Calculated properties

clean W(110), inhibitor layer of iodoethane (bound by EtI → C2H4* + I* + ½ H2), 1.48 nm² supercell; optB88-vdW//r2SCAN+rVV10 (remark: r2SCAN+rVV10 missed its lab check on layers' densities and losses; the first product reacted further); saturated surface coverage, with filling stopped when sites run out or the energy gain per further molecule is more than 1.7 eV below that of the first: 2.7 molecules per nm²
wurtzite AlN, substitutional gallium impurity at the aluminum site, charge state 0, defect concentration 1×10²⁰ cm⁻³, orientational average; r2SCAN + T-matrix and Boltzmann transport (remark: this method missed its lab check); phonon thermal conductivity k_ph at 300 K for a Casimir length of 20 nm: 30.7 W/(m·K); phonon thermal conductivity k_ph at 300 K for a Casimir length of 100 nm: 66.3 W/(m·K); phonon thermal conductivity k_ph at 300 K for a Casimir length of 1000 nm: 115 W/(m·K)
N_O in low-density a-InGaZnO4 (5.24 g/cm³), Fermi energy at the conduction band edge, ½N2 and ½O2 reference states, O site formerly bound to Ga (1.83 Å), Zn (1.98 Å), In (2.05 Å); HISS (remark: a learned potential made the glass; not checked against measurements, and a related check on crystals missed; one site in one model); charged-state formation energy (q = +1): 7.30 eV; charged-state formation energy (q = -1): 3.54 eV
the gas-phase dissociation GaMe2(Me-amd) → GaMe2 + Me-amd, Me-amd: N,N'-dimethylacetamidinato; B2GP-PLYP-D3(BJ)//ωB97X-D3(BJ) (remark: not checked against measurements); BDE(0 K): 4.35 eV
bare (0001) surface of α-Al2O3, surface Al atom (bonded to 3 O, and to F of the adsorbate; 0.3 Å above the adsorbate-free surface's top heavy atom) beside reacted CF3COOH (split into C2F3O2 (on Al) and H (on O)), adsorbate coverage of 0.73 per nm²; r2SCAN ΔSCF on r2SCAN+rVV10 geometries (remark: its lab check passed, but had no case like this; its calibration, in a metal, may not carry over; other products may be lower); Al 2p3/2 core ionization energy (relative to the vacuum level of the surface with no adsorbate, calibrated using one experimental peak): 79.09 eV
the gas-phase ligand exchange MoO2F2 + AlH3 → MoH(O)2F + AlH2F; ωB97M-V//ωB97X-D3(BJ) (remark: not checked against measurements); 298 K reaction enthalpy: -66.5 kJ mol⁻¹; Δ_rG(100 °C, 1 bar): -74.2 kJ mol⁻¹; Δ_rG(200 °C, 1 bar): -76.2 kJ mol⁻¹; Δ_rG(300 °C, 1 bar): -78.1 kJ mol⁻¹; Δ_rG(400 °C, 1 bar): -80.0 kJ mol⁻¹
amorphous ternary oxide containing indium and gallium in a mole ratio of 1 to 1, Ga atom (bonded to 5 O; 3.78 Å from the defect) at an O vacancy (charge 0; the missing O was bonded to 1 In and 2 Ga; nearest metals Ga at 1.5 Å, Ga at 1.6 Å, In at 2.3 Å, In at 3.5 Å and Ga at 3.6 Å); DFT (r2SCAN) (remark: such values missed their lab check; a learned potential made the glass; includes a lasting rearrangement of the glass); gallium-71 quadrupolar coupling C_Q: 13.2 MHz; EFG tensor asymmetry: 0.79
H2S on non-crystalline SiO2 with 2.1 O–SiMe3 and 2.1 OH per nm², molecular adsorbate, areal density 0.69 nm⁻²; RPBE-D3//r2SCAN+rVV10 (remark: not checked against measurements; one small patch, and a learned potential made the glass; the surface is metastable, as it has a lower form); binding energy to the surface (negative if bound): -0.36 eV